r²SCAN+rVV10 run on Zr4SiTe5 in C2/m finished: average Bader charge of Zr = 1.64 e, average Bader charge of Si = -1.86 e, average Bader charge of Te = -0.94 e
r²SCAN+rVV10 run on Na5P3O10·6H2O in P-1 finished: average Bader charge of Na = 0.89 e, average Bader charge of H = 0.62 e, average Bader charge of P = 3.85 e, average Bader charge of O = -1.46 e
DFT-r2SCAN run on NaPa2UO8 in F222 finished: average Bader charge of Na = 0.89 e, average Bader charge of Pa = 2.98 e, average Bader charge of U = 2.84 e, average Bader charge of O = -1.21 e
r²SCAN+U run on Cs2BiPuO6 in Fm-3m finished: average Bader charge of Cs = 0.85 e, average Bader charge of Bi = 2.01 e, average Bader charge of Pu = 2.72 e, average Bader charge of O = -1.07 e
DFT-r2SCAN run on LaIrPd in Imma finished: average Bader charge of La = 1.43 e, average Bader charge of Ir = -0.90 e, average Bader charge of Pd = -0.53 e
DFT-r2SCAN run on Re2Co21B6 in Fm-3m finished: average Bader charge of Re = 0.23 e, average Bader charge of Co = 0.10 e, average Bader charge of B = -0.42 e
DFT-r2SCAN run on CaCuAuSi2 in I-4m2 finished: average Bader charge of Ca = 1.41 e, average Bader charge of Cu = -0.09 e, average Bader charge of Au = -1.15 e, average Bader charge of Si = -0.09 e
DFT-r2SCAN run on Ta2V3Mn in P63/mmc finished: average Bader charge of Ta = 0.37 e, average Bader charge of V = 0.17 e, average Bader charge of Mn = -1.26 e
DFT-r2SCAN run on NpAsP in P4/nmm finished: average Bader charge of Np = 1.66 e, average Bader charge of As = -0.45 e, average Bader charge of P = -1.21 e
DFT-r2SCAN run on ScFeGa5 in P4/mmm finished: average Bader charge of Sc = 1.43 e, average Bader charge of Fe = -0.24 e, average Bader charge of Ga = -0.24 e
DFT-r2SCAN run on Sr2AgIn3Sn4 in P-4m2 finished: average Bader charge of Sr = 1.45 e, average Bader charge of Ag = -0.47 e, average Bader charge of In = -0.14 e, average Bader charge of Sn = -0.50 e
r²SCAN+rVV10 run on GaSeBr in Pmn21 finished: average Bader charge of Ga = 1.15 e, average Bader charge of Se = -0.66 e, average Bader charge of Br = -0.49 e